Computed values

r2SCAN gives CdHgH3F (Amm2) an electron band mass of 0.33 mₑ.

r2SCAN gives AuScO₂ (R3̄m, no. 166) an electron band mass of 0.63 mₑ.

PBE predicts that WMo₃O₁₂ (Pm, no. 6) ((001) biaxial strain, ε = -0.5%) has an electron band mass of 0.81 mₑ.

PBE predicts that cubic Li3Bi (Fm-3m) has an electron band mass of 0.35 mₑ.

PBE predicts that YSc₃InN₅ (Cm, no. 8) (+3.6% axial strain along [010] at fixed cross-section) has an electron band mass of 0.40 mₑ.

vdW-DF-cx gives Ga₃P₂N (Cmc2₁, no. 36) (uniaxially strained by +1.6% along [001]) an electron band mass of 0.11 mₑ.

r2SCAN+D3(BJ) predicts that MgSnO2 (Imma) (-3.6% uniaxial strain along [010]) (remark: doubtful) has an electron band mass of 1.04 mₑ.

r2SCAN+D3(BJ) gives KLaSn₂O₆ (P4/mmm, no. 123) ((001) biaxial strain, ε = +1.5%) an electron band mass of 0.20 mₑ.

PBEsol predicts that γ-Si₃N₄ has an electron band mass of 0.38 mₑ. Measurements on Si3N4 (amorphous) find an electron mass of 0.5 m_e (film, approximate value).

SCAN gives CaCO₃ (Pnma, no. 62) an electron band mass of 1.30 mₑ.

PBE gives LaScAl₂O₆ (R32, no. 155) an electron band mass of 2.13 mₑ.

LDA predicts that hexagonal BN has an electron band mass of 0.50 mₑ.